Computed values

| formula | system | functional | remark | result |
|---|---|---|---|---|
| interface model of monoclinic HfO2(001) on a-SiO2 | O vacancy with added N (charge +2; spin moment 1 μB; 0.3 Å into the amorphous SiO2 from the interface; nearest its centre are N at 0.0 Å, O at 1.4 Å and Si at 1.8 Å) in a stack | PBEsol on HSE06 geometries | atoms' shifts narrowly missed their lab check; one small model of the interface; includes a wider rearrangement of the stack; atoms move off their sites | initial-state contribution to the defect-induced O 1s binding-energy shift of an atom 3.5 Å from the defect's center 0.83 eV; initial-state contribution to the defect-induced Si 2p binding-energy shift of an atom 3.6 Å from the defect's center 0.55 eV; initial-state contribution to the defect-induced Hf 4f binding-energy shift of an atom 3.6 Å from the defect's center 0.34 eV; initial-state contribution to the defect-induced Hf 4f binding-energy shift of an atom 3.7 Å from the defect's center 0.72 eV |
| single-layer MoS2 with an amorphous Al2O3 overlayer | O dangling bond (backed by two Al) (charge 0; spin moment 1 μB; 1.7 Å into the amorphous Al2O3 from the interface; nearest its centre are O at 0.0 Å, Al at 1.8 Å and Al at 1.9 Å) in a stack | PBEsol on HSE06+D3(BJ) geometries | atoms' shifts narrowly missed their lab check; one small model of the interface | initial-state contribution to the defect-induced O 1s binding-energy shift of an atom 0.0 Å from the defect's center -0.98 eV; initial-state contribution to the defect-induced Al 2p binding-energy shift of an atom 1.8 Å from the defect's center -0.41 eV; initial-state contribution to the defect-induced Al 2p binding-energy shift of an atom 1.9 Å from the defect's center -0.43 eV; defect-induced initial-state O 1s binding-energy shift for one atom 2.6 Å from the defect center (lower-valued of 2 site types at that distance) -0.23 eV; defect-induced O 1s BE shift without final-state effects (one atom 2.6 Å from the defect center, higher signed value of the 2 site types there) 0.24 eV; initial-state contribution to the defect-induced O 1s binding-energy shift of an atom 2.7 Å from the defect's center 0.01 eV |
| SiO2 on polar GaN surfaces | O vacancy (charge +2; 4.1 Å into the amorphous SiO2 from the interface at the N face (000-1) of GaN; nearest its centre are Si at 2.0 Å, Si at 2.1 Å and O at 2.3 Å) in a stack | PBEsol on HSE06 geometries | atoms' shifts narrowly missed their lab check; one small model of the interface | defect-induced O 1s BE shift without final-state effects (one atom 2.7 Å from the defect center, higher signed value of the 2 site types there) 2.24 eV; initial-state contribution to the defect-induced O 1s binding-energy shift of an atom 2.8 Å from the defect's center 2.94 eV; defect-induced initial-state Si 2p binding-energy shift for one atom 3.4 Å from the defect center (lower-valued of 2 site types at that distance) 1.30 eV; defect-induced Si 2p BE shift without final-state effects (one atom 3.4 Å from the defect center, higher signed value of the 2 site types there) 1.81 eV; initial-state contribution to the defect-induced O 1s binding-energy shift of an atom 3.4 Å from the defect's center 1.75 eV; defect-induced initial-state Si 2p binding-energy shift for one atom 3.5 Å from the defect center (lower-valued of 2 site types at that distance) 0.77 eV |
| amorphous SiO2/amorphous InGaZnO4 heterostructure | interstitial H (charge +1; 4.1 Å into the amorphous SiO2 from the interface; nearest its centre are H at 0.0 Å, O at 1.0 Å and O at 1.5 Å) in a stack | PBEsol on HSE06 geometries | atoms' shifts narrowly missed their lab check; one small model of the interface | initial-state contribution to the defect-induced O 1s binding-energy shift of an atom 1.0 Å from the defect's center 2.93 eV; initial-state contribution to the defect-induced O 1s binding-energy shift of an atom 1.5 Å from the defect's center 1.72 eV; initial-state contribution to the defect-induced Si 2p binding-energy shift of an atom 2.3 Å from the defect's center 1.35 eV; initial-state contribution to the defect-induced Si 2p binding-energy shift of an atom 2.4 Å from the defect's center 1.13 eV; defect-induced initial-state O 1s binding-energy shift for one atom 2.5 Å from the defect center (lower-valued of 2 site types at that distance) 0.77 eV; defect-induced O 1s BE shift without final-state effects (one atom 2.5 Å from the defect center, higher signed value of the 2 site types there) 1.15 eV |
| monoclinic HfO2(010) between W(110) electrodes with 5.6 more O per nm² | interstitial H (1.3 Å outside the electrode's outer plane; nearest its centre are H at 0.0 Å, W at 1.9 Å and W at 1.9 Å) in a stack | PBEsol on r2SCAN geometries | atoms' shifts narrowly missed their lab check; one small model of the interface | initial-state contribution to the defect-induced O 1s binding-energy shift of an atom 3.5 Å from the defect's center 0.03 eV; initial-state contribution to the defect-induced W 4f binding-energy shift of an atom 3.6 Å from the defect's center 0.02 eV; initial-state contribution to the defect-induced O 1s binding-energy shift of an atom 3.6 Å from the defect's center 0.05 eV; initial-state contribution to the defect-induced O 1s binding-energy shift of an atom 3.7 Å from the defect's center 0.02 eV |
| 4H-SiC(0001) with an overlayer of Al2O3 | O vacancy (charge 0; 5.3 Å into the amorphous Al2O3 from the interface at the C face (000-1) of 4H-SiC; nearest its centre are Al at 1.3 Å, Al at 1.9 Å and O at 2.3 Å) in a stack | PBEsol on HSE06 geometries | atoms' shifts narrowly missed their lab check; one small model of the interface | initial-state O 1s core-level shift (CLS) in binding energy due to the defect for a single atom at 2.7 Å from its centre (2nd highest in value of 3 inequivalent sites there) -0.16 eV; defect-induced O 1s XPS binding energy shift in the initial-state approximation for the one atom of the highest-valued of 3 types located 2.7 Å from the center of the defect -0.09 eV; initial-state contribution to the defect-induced O 1s binding-energy shift of an atom 2.9 Å from the defect's center -0.39 eV; initial-state contribution to the defect-induced Al 2p binding-energy shift of an atom 2.9 Å from the defect's center 0.23 eV; defect-induced ΔEB(O 1s) (initial state, one atom 3.1 Å from the defect center, 3rd highest of 3 distinct values there) -0.64 eV; initial-state O 1s core-level shift (CLS) in binding energy due to the defect for a single atom at 3.1 Å from its centre (2nd highest in value of 3 inequivalent sites there) -0.14 eV |
| amorphous Al2O3 on amorphous InGaZnO4 | C on O's site with added H (charge +7; 2.8 Å into the amorphous InGaZnO4 from the interface; nearest its centre are O at 1.7 Å, O at 1.7 Å and H at 1.8 Å) in a stack | PBEsol on HSE06 geometries | atoms' shifts narrowly missed their lab check; one small model of the interface; includes a wider rearrangement of the stack; an unsure alignment; atoms move off their sites | initial-state contribution to the defect-induced O 1s binding-energy shift of an atom 2.6 Å from the defect's center 1.94 eV; initial-state contribution to the defect-induced In 3d binding-energy shift of an atom 2.7 Å from the defect's center 1.71 eV; initial-state contribution to the defect-induced O 1s binding-energy shift of an atom 2.8 Å from the defect's center 2.10 eV; initial-state contribution to the defect-induced Zn 2p binding-energy shift of an atom 2.9 Å from the defect's center 2.08 eV; initial-state contribution to the defect-induced O 1s binding-energy shift of an atom 3.0 Å from the defect's center 1.46 eV; defect-induced initial-state O 1s binding-energy shift for one atom 3.4 Å from the defect center (lower-valued of 2 site types at that distance) 1.47 eV |